Simulation summary

DFT-HSE06 gives Ac2ZrP2N6 in R-3m a calculated minimum direct band gap of 3.08 eV, a calculated band gap with SOC of 2.61 eV and a calculated minimum direct band gap with spin-orbit coupling of 3.00 eV.

r2SCAN+rVV10 gives Y2S3 in R-3c a calculated minimum direct band gap of 3.04 eV. In experiments on Y2S3 (monoclinic, P21/m), the band gap is 2.58 eV.

DFT-HSE06 predicts that NaBS4O14 in P21/c has a calculated minimum direct band gap of 7.88 eV and a calculated band gap with SOC of 7.87 eV.

DFT-HSE06 predicts that InGa2N3 in Cc has a calculated minimum direct band gap of 1.92 eV and a calculated band gap with SOC of 1.92 eV.

DFT-HSE06 gives RbSrScCl6 in P-31c a calculated minimum direct band gap of 5.89 eV and a calculated band gap with SOC of 5.88 eV.

DFT-HSE06 gives TlSrSmBr6 in P-31c (remark: 4f levels left out) a calculated minimum direct band gap of 4.66 eV, a calculated band gap with SOC of 4.30 eV and a calculated minimum direct band gap with spin-orbit coupling of 4.40 eV.

DFT-HSE06 gives Zr3WN6 in Cmc21 a calculated minimum direct band gap of 2.94 eV, a calculated band gap with SOC of 2.59 eV and a calculated minimum direct band gap with spin-orbit coupling of 2.93 eV.

DFT-HSE06 gives KNaThBr6 in P-31c a calculated minimum direct band gap of 5.68 eV, a calculated band gap with SOC of 5.53 eV and a calculated minimum direct band gap with spin-orbit coupling of 5.53 eV.

DFT-HSE06 gives CsCoCrF6 in C2/m a calculated minimum direct band gap of 3.68 eV.

DFT-HSE06 predicts that KNaCoBr4 in P21/m has a calculated minimum direct band gap of 4.26 eV.

DFT-HSE06 predicts that La7Mo7O30 in R-3 has a calculated minimum direct band gap of 1.14 eV.

DFT-HSE06 gives (NH4)2TeBr6 in Fm-3m a calculated minimum direct band gap of 2.69 eV, a calculated band gap with SOC of 2.24 eV and a calculated minimum direct band gap with spin-orbit coupling of 2.58 eV.

DFT-HSE06 predicts that CaBiCrO5 in P21/c has a calculated minimum direct band gap of 2.28 eV and a calculated band gap with SOC of 2.20 eV.

DFT-HSE06 predicts that glaserite-type K3HoV2O8 (remark: 4f levels left out) has a calculated minimum direct band gap of 5.10 eV.

DFT-HSE06 gives TlCrTeO6 in P-31c a calculated minimum direct band gap of 1.77 eV and a calculated band gap with SOC of 1.73 eV.

DFT-HSE06 predicts that MgPuI4 in P2/m has a calculated minimum direct band gap of 0.42 eV.

DFT-HSE06 gives Tl2NiInF6 in Fm-3m a calculated minimum direct band gap of 2.45 eV and a calculated band gap with SOC of 0.91 eV.

r2SCAN+rVV10 predicts that Na(NH3)I in P21/m has a calculated minimum direct band gap of 4.06 eV and a calculated band gap with SOC of 3.88 eV.

DFT-HSE06 predicts that Cm4Zr3TiO14 in R-3m has a calculated minimum direct band gap of 4.25 eV and a calculated band gap with SOC of 3.67 eV.

r2SCAN+rVV10 gives RbSrVSe4 in P21/m a calculated minimum direct band gap of 1.30 eV.

DFT-HSE06 predicts that Gd4Cr4O11 in P1 has a calculated minimum direct band gap of 2.63 eV.

r2SCAN+U+rVV10 gives Rb2SnVI6 in Fm-3m a calculated minimum direct band gap of 2.33 eV and a calculated band gap with SOC of 2.22 eV.

DFT-HSE06 predicts that Mg2NbBO6 in Pnma has a calculated minimum direct band gap of 5.47 eV and a calculated band gap with SOC of 5.33 eV.

DFT-r2SCAN gives Ce2CoTiS5 in Cmc21 a calculated minimum direct band gap of 0.39 eV.